crystal	symmetry	case	functional	remark	result
OZn	-	F at an interstitial site, charge -1, no free-carrier scattering, 1e20 defects/cm³	PBEsol (partly with r2SCAN force constants) + T-matrix and Boltzmann transport	the same calculation in r2SCAN missed its lab check on dopants that give free carriers; the defect's scattering is probably a little low	phonon thermal conductivity normal to the c-axis at 300 K 35.0 W/m·K; κ_L ∥ c at 300 K 38.5 W/m·K
OH-terminated m-HfO2(-111) (terminal OH: 2.3 nm⁻², bridging OH: 2.3 nm⁻²)	-	Cl atom (bonded to Hf of the surface; accepting an H bond from O) of reacted SiH3Cl (split into SiH3 (on Hf and O) and Cl (on Hf)), coverage 0.76 per nm²	PBEsol ΔSCF on r2SCAN+rVV10 geometries	its lab check passed, but had no case like this; other products may be lower	Cl 2p3/2 core-electron binding energy (CEBE) from the adsorbate-free substrate's vacuum level on a scale anchored to one measured line 202.87 eV
heavily Al-doped 4H-SiC (P6_3mc) with 6.25% substitution on the Si sublattice (3.0×10²¹ cm⁻³)	-	periodic array of neutral dopants, site beside 4 C (hexagonal), at the undoped r2SCAN lattice, site symmetry 3m, no spin-orbit coupling	r²SCAN	the same calculation in HSE06 missed its lab check; another form is close in energy, and other methods may prefer it; the mass is rough, as the band is strongly mixed	hole Drude effective mass 1.39 m_e; Drude plasma frequency 1.73 eV
a-In–Ga–Zn–O with cation ratio In:Ga:Zn = 3:1:2	-	H atom (neighbours In at 1.82 Å (which has 5 O), In at 1.97 Å (4 O); nearest O at 2.63 and 2.90 Å) at an O vacancy holding two H (charge 0; as two H on metals; the missing O was bonded to 4 In; nearest metals In at 1.9 Å, In at 2.2 Å, In at 2.4 Å, In at 2.4 Å and Ga at 3.4 Å)	LAK on r2SCAN geometries	such values missed their lab check, which had only other elements; a learned potential made the glass	²H C_Q 0.069 MHz; quadrupolar asymmetry parameter η_Q 0.10
amorphous In-Zn-O with In:Zn = 1:3	-	O atom (neighbours Zn at 1.97 Å (which has 3 O), In at 2.10 Å (5 O), In at 2.21 Å (6 O), Zn at 2.23 Å (4 O); 2.64 Å from the defect) at an O vacancy holding one H (charge +1; as H on metal; the missing O was bonded to 4 Zn; nearest metals Zn at 1.7 Å, Zn at 2.0 Å, Zn at 2.4 Å, Zn at 2.6 Å and Zn at 3.4 Å)	LAK on r2SCAN geometries	such values missed their lab check; a learned potential made the glass; includes a lasting rearrangement of the glass	¹⁷O quadrupolar coupling constant C_Q 3.88 MHz; quadrupolar asymmetry parameter η_Q 0.82
short-circuited NbN(111)/wz-Al0.75Y0.25N(0001)/NbN(111) heterostructure with each electrode terminated by its N plane	-	8 cation planes thick, ordered alloy with zigzag chains of the rarer cation, rock-salt NbN strained to fit the film, abrupt single-domain model, planes counted from the interface that the polarization points away from	r2SCAN+rVV10	not checked against measurements; the electrode is strained by up to 7.4%; an electrode reconstructed	out-of-plane polar shift between the cation and anion sublattices at cation layer 7 0.55 Å; out-of-plane polar shift between the cation and anion sublattices at cation layer 8 0.57 Å
ZrN	Fm-3m	dissolved Ru, rich limits set by the pure elements or spontaneous vacancies, ignoring other compounds	optB86b-vdW on r2SCAN geometries	not checked against measurements	Q_int (equilibrium, Zr-rich, from the most stable site) 5.13 eV; Q_int (equilibrium, N-rich, from the most stable site) 6.93 eV
nitrogen–neon neutral-atom pair in isolation	-	lowest electronic state found, head-on collision, by centre-of-mass energy	scalar-relativistic ωB97M-V	not checked against measurements	minimum approach distance at an energy of 1 eV 1.866 Å; minimum approach distance at an energy of 3 eV 1.580 Å; minimum approach distance at an energy of 10 eV 1.103 Å; minimum approach distance at an energy of 30 eV 0.837 Å; minimum approach distance at an energy of 100 eV 0.613 Å; minimum approach distance at an energy of 300 eV 0.4362 Å